Calculated properties

Formula	Symmetry	Theory	Average distance from the Hf site to its first coordination shell [Å]
Hf3Ni4Zn2	C2/m	r2SCAN	2.831
Hf5Se3S	Cm	r2SCAN	2.843
Hf2VS4Te2	Cm	rev-vdW-DF2	2.587